DFT results

## ilmenite sodium metaantimonate
HSE06 results
computed minimum direct band gap: 4.93 eV
computed E_g (with SOC): 4.75 eV
experiment: band gap = 3.6 eV (ilmenite)

## Zn4In5Ga3S16 (R-3m)
r²SCAN results
computed minimum direct band gap: 1.78 eV

## Cs3As (P63cm)
HSE06 results
computed minimum direct band gap: 0.71 eV
computed E_g (with SOC): 0.65 eV

## Li5GaAs2S (#119)
HSE06 results
computed minimum direct band gap: 1.78 eV